First-principles data

* BaCaPtAs$_2$ [Cmc2$_1$, No. 36]: DFT (r2SCAN) net magnetic moment μ 0.00 Bohr magnetons per atom
* Li3Fe2IrAs3 [Pmmn], double counting: fixed, bands: r2scan, kelvin: 600: r²SCAN+DMFT at 600 K with a fixed double counting smaller of the magnetic-ion shares of the valence and conduction band edge states in DMFT, taken as 0 when no gap exists or a wide band sets it 0.00 %
* Sb4Se3 [R-3m]: optB86b-vdW density 6.08 g/cc, decomposition energy (negative if stable) 3 meV atom⁻¹, total density of states (TDOS) at E$_F$ 0.03 per eV per atom
* BaNiInO$_4$ [P2$_1$/c, No. 14]: r²SCAN+U (remark: the magnetic order is undecided) site magnetic moment (max.) 1.27 μB, J$_s$ 0.13 T, magnitude of the spin polarization at the Fermi level 100 %, energetic preference for ferromagnetism over the lowest-lying alternative ordering 3 meV per magnetic atom